According to r²SCAN, Zr6RhIn (R-3) has an elastic tensor component C15 of -4.6 GPa. According to r²SCAN, Cu₂Au₂In (C2/m, no. 12) has an elastic tensor component C44 of 36.9 GPa, an elastic tensor component C55 of 25.2 GPa, an elastic tensor component C66 of 44.8 GPa, an elastic tensor component C15 of 12.3 GPa, an elastic tensor component C25 of -1.5 GPa and an elastic tensor component C35 of -15.9 GPa. According to r²SCAN, BaCa(O₂)₂ (P-1, no. 2) has an elastic tensor component C24 of 0.8 GPa, an elastic tensor component C25 of -5.8 GPa, an elastic tensor component C26 of 6.5 GPa, an elastic tensor component C34 of -2.6 GPa, an elastic tensor component C35 of 6.4 GPa and an elastic tensor component C36 of 16.4 GPa. At the r²SCAN level, CuMnZrS₄ (Imma, no. 74) shows an elastic tensor component C11 of 146 GPa, an elastic tensor component C12 of 47.5 GPa, an elastic tensor component C13 of 67.1 GPa, an elastic tensor component C22 of 128 GPa, an elastic tensor component C23 of 70.5 GPa and an elastic tensor component C33 of 97.0 GPa. At the r²SCAN level, disodium oxide (Na₂O) (Fm-3m, no. 225) shows an elastic tensor component C11 of 113 GPa, an elastic tensor component C12 of 22.3 GPa and an elastic tensor component C44 of 29.0 GPa. According to r2SCAN+U, cobalt(III) phosphate (CoPO₄) (Cmcm, no. 63) has an elastic tensor component C11 of 282 GPa, an elastic tensor component C12 of 86.8 GPa, an elastic tensor component C13 of 66.4 GPa, an elastic tensor component C22 of 176 GPa, an elastic tensor component C23 of 40.4 GPa and an elastic tensor component C33 of 140 GPa. At the r2SCAN+rVV10 level, C₁₂H₁₄N₂NiO₄ (C2/c, no. 15) shows an elastic tensor component C46 of 4.4 GPa. According to r²SCAN, Cr₄AlC₂P (P-6m2, no. 187) has an elastic tensor component C11 of 272 GPa, an elastic tensor component C12 of 64.3 GPa, an elastic tensor component C13 of 85.5 GPa, an elastic tensor component C33 of 303 GPa and an elastic tensor component C44 of 129 GPa. At the r2SCAN+U level, Rb₂Fe(SO₄)₂·6H₂O Tutton salt shows an elastic tensor component C44 of 9.5 GPa, an elastic tensor component C55 of 14.1 GPa, an elastic tensor component C66 of 6.9 GPa, an elastic tensor component C15 of -6.6 GPa, an elastic tensor component C25 of 1.1 GPa and an elastic tensor component C35 of -3.3 GPa. According to r²SCAN, CuAuTeSe₃ (P2₁/m, no. 11) has an elastic tensor component C46 of 5.8 GPa. At the r²SCAN level, Ta₄W₃Rh (Pmmm, no. 47) shows an elastic tensor component C44 of 132 GPa, an elastic tensor component C55 of 87.2 GPa and an elastic tensor component C66 of 92.6 GPa. At the r2SCAN+U level, CaV₃O₅ (P2₁/m, no. 11) shows an elastic tensor component C11 of 327 GPa, an elastic tensor component C12 of 99.2 GPa, an elastic tensor component C13 of 131 GPa, an elastic tensor component C22 of 295 GPa, an elastic tensor component C23 of 119 GPa and an elastic tensor component C33 of 245 GPa.